Calculated properties

According to PBE, trigonal AlSc2Ga3N6 (P3m1) (+2% uniaxial strain along [0001]) has a mean electron effective mass of 0.42 m_e.